First-principles data

Calculations on an O atom (bonded to 1 In, 1 Ga and 1 Zn; 2.78 Å from the defect) at interstitial H (charge +1; as a hydroxyl; nearest metals Zn at 2.5 Å, Zn at 2.5 Å, In at 2.6 Å, Zn at 2.7 Å and Ga at 3.1 Å) in amorphous InGaZnO4 with HSE06 on r2SCAN geometries (remark: such values missed their lab check; a learned potential made the glass; includes a lasting rearrangement of the glass) yield a C_Q (e²qQ/h) of ¹⁷O of 4.98 MHz.